Computed values

surface reaction CH<sub>2</sub>C(C)O* + O* ⟶ CHC(C)O* + OH* on the Mo(111) slab by RPBE//rev-vdW-DF2 (remark: the barrier may be too low, as DFT didn't follow the whole path) -> barrier height from the separately adsorbed reactants 1.26 eV
SiMeCl3 adsorbed on hydroxylated monoclinic HfO2(-111), with 2.3 terminal OH and 2.3 bridging OH per nm², coverage 0.76 per nm², reacted: split into SiCH3Cl2 (on Hf and O) and Cl (on Hf), 1 Si-Cl bond opened by r²SCAN+rVV10 (remark: not checked against measurements; other products may be lower) -> reactive adsorption energy from the gas (negative if exothermic) -2.51 eV
Ge (Fd-3m), coherent twin boundary on (111), with 10×10²⁰ free electrons per cm³ by LDA on r²SCAN geometries (remark: not checked against measurements) -> fault energy per unit area 17.5 mJ/m²
CH<sub>3</sub>NCHO(ads) on Cu(111) by rev-vdW-DF2 -> nearest-neighbour N_ads–Cu_surf distance 1.97 Å, nearest-neighbour O_ads–Cu_surf distance 1.97 Å, largest C-H bond length inside the adsorbate 1.11 Å, largest C-N bond length inside the adsorbate 1.46 Å, d(C–O) in the adsorbate 1.27 Å
bare W(110), N atom (in C2H6N; bonded to 2 C, and to 2 W of the surface) of reacted Ta(NMe2)5 (split into C8H24N4Ta (on W) and C2H6N (on W)), coverage 0.88 per nm² by PBEsol ΔSCF on r²SCAN+rVV10 geometries (remark: not checked against measurements; other products may be lower) -> N 1s XPS chemical shift vs. the mean for inequivalent N atoms bonded to 2 C and Ta in gas-phase Ta[N(CH3)2]5 (adsorbate-free surface work function added) 1.01 eV
gas-phase dissociative electron attachment e⁻ + AlH3(PMe3) → AlH3⁻ + PMe3 by ωB97M-V//ωB97X-D3(BJ) (remark: not checked against measurements) -> thermochemical reaction threshold ΔE(0 K) 0.81 eV
bond-breaking step O<sub>3</sub>* → O<sub>2</sub>* + O* on oxygen-precovered ruthenium (0001), 9.8 O nm⁻², cell cross-section 1.02 nm^2 by RPBE//rev-vdW-DF2 (remark: no saddle was found on the path) -> peak energy of the proposed pathway relative to the adsorbed products at infinite separation 2.01 eV, E<sub>max</sub>(proposed path) − E(gas-phase reactant) -1.53 eV
gas-phase reaction BH3 → BH + H2 by r²SCAN+rVV10//ωB97M-V (remark: the same calculation in ωB97M-V missed its lab check on main-group barriers; the saddle lies below the separated products) -> Eyring activation enthalpy at 298 K (single step) 355.9 kJ mol⁻¹